Calculated properties

La2AgSi (Fm-3m)
functional: BLYP
ΔE_f: -0.4 eV/atom

A15 trimolybdenum silicide (Pm-3n)
functional: GGA-PBEsol
ΔE_f: -0.4 eV/atom
measured: formation enthalpy = -113 kJ/mol, or -0.293 eV/atom

In2Al3P4Sb (R3m)
functional: PET-OMat-S (machine-learned potential)
ΔE_f: -0.3 eV/atom

Ag2TlPBr6 (R-3)
functional: r²SCAN
ΔE_f: -0.6 eV/atom

Ir4P4TeSe3 (R3)
functional: r²SCAN+SOC
remark: doubtful: it includes the strain energy of another functional's geometry
ΔE_f: -0.7 eV/atom

Nb2PtSi2 (Immm)
functional: MACE-MPA-0 (machine-learned potential)
ΔE_f: -0.7 eV/atom

CaMnCoP2 (I-4m2)
functional: HSE06
ΔE_f: -0.4 eV/atom

Au2GeTe3 (Cmc2_1)
functional: LDA
remark: doubtful: it includes the strain energy of another functional's geometry
ΔE_f: 0.0 eV/atom